According to r2SCAN+U, Cs2Cu3IrF12 [R-3m] has a spin splitting between the valence band edges of 0.29 eV and an opposite-spin conduction band edge above the CBM of 1.48 eV.

According to r2SCAN+U, MnF3 [P-1] has a spin splitting between the valence band edges of 2.60 eV and an opposite-spin conduction band edge above the CBM of 2.76 eV.

At the r2SCAN+U+rVV10 level, Cs3MnBr7 [P4/mbm] shows a spin splitting between the valence band edges of 0.02 eV and an opposite-spin conduction band edge above the CBM of 2.26 eV.

At the DFT-r2SCAN level, BiMgMnO6 [P-1] shows a spin splitting between the valence band edges of 0.15 eV and an opposite-spin conduction band edge above the CBM of 1.45 eV.